{"formula": "Ca6CuN", "sg": "C2/m", "xc": "r2SCAN+rVV10", "reflectance (450 nm) [%]": 30, "reflectance (550 nm) [%]": 53, "reflectance (633 nm) [%]": 59, "reflectance (650 nm) [%]": 60}
{"formula": "SrY4Al5", "sg": "P4/mmm, #123", "xc": "DFT (r2SCAN)", "reflectance (450 nm) [%]": 58, "reflectance (550 nm) [%]": 60, "reflectance (633 nm) [%]": 60, "reflectance (650 nm) [%]": 61}
{"formula": "Mn5Ge", "sg": "Cmmm", "xc": "DFT (r2SCAN)", "reflectance (450 nm) [%]": 47, "reflectance (550 nm) [%]": 50, "reflectance (633 nm) [%]": 49, "reflectance (650 nm) [%]": 50}
{"formula": "Ag4Zn2Ga5", "sg": "C2/m, #12", "xc": "DFT (r2SCAN)", "reflectance (450 nm) [%]": 80, "reflectance (550 nm) [%]": 81, "reflectance (633 nm) [%]": 82, "reflectance (650 nm) [%]": 82}
{"formula": "Sc3Te4", "sg": "R3m", "xc": "r2SCAN+rVV10", "reflectance (450 nm) [%]": 38, "reflectance (550 nm) [%]": 37, "reflectance (633 nm) [%]": 34, "reflectance (650 nm) [%]": 34}
{"formula": "DyNi2B2", "sg": "C2/c", "xc": "DFT (r2SCAN)", "reflectance (450 nm) [%]": 44, "reflectance (550 nm) [%]": 52, "reflectance (633 nm) [%]": 51, "reflectance (650 nm) [%]": 52}
{"formula": "Ti6ZnAs2", "sg": "P-62m, #189", "xc": "DFT (r2SCAN)", "reflectance (450 nm) [%]": 49, "reflectance (550 nm) [%]": 48, "reflectance (633 nm) [%]": 55, "reflectance (650 nm) [%]": 56}
{"formula": "Ca2NiPd3Sb4", "sg": "P-4m2, #115", "xc": "DFT (r2SCAN)", "reflectance (450 nm) [%]": 37, "reflectance (550 nm) [%]": 38, "reflectance (633 nm) [%]": 55, "reflectance (650 nm) [%]": 57}